Calculated properties

| Formula | Case | Theory | Remark | Emission FWHM at 0 K for electron capture in charge state -1 [eV] | Emission FWHM at 0 K for hole capture in charge state -2 [eV] |
|---|---|---|---|---|---|
| β-Si3N4 | As_{N}, N site in a shell of 3 Si, mean radius 1.74 Å, charge states -1 and -2 with net moments of 1 μB and 0 μB respectively, the -1 state being metastable | DD-r2SCAN | one charge is never the lowest (negative U); such values missed their lab check | 0.58 | 0.52 |